First-principles data

According to HSE06 ΔSCF on r2SCAN geometries, an O atom (of a hydroxyl; neighbours Ga at 1.87 Å (which has 5 O), In at 2.10 Å (6 O); H at 0.995 Å; 1.0 Å from the defect) at interstitial H (charge +1; as a hydroxyl; nearest metals Ga at 2.3 Å, In at 2.6 Å, Ga at 2.6 Å, Zn at 2.7 Å and Ga at 2.9 Å) in a-InGaZnO4 (remark: a learned potential made the glass; without the cell's charged background, about 0.2 eV higher per unit of positive charge) has a core-level O 1s binding-energy shift (relative to its element's mean in the defect-free film) of 1.54 eV.
According to B3LYP-D4/C-PCM, the intermediate in the aqueous cleavage of the Si-O bond of Si(OSiH3)3-OH (a cluster model of SiO2) by OH⁻ (3 further explicit waters, etchant at 1 mol/L, associative path; at this point: adduct) has a Si-O distance (bond to the leaving group) of 1.698 Å.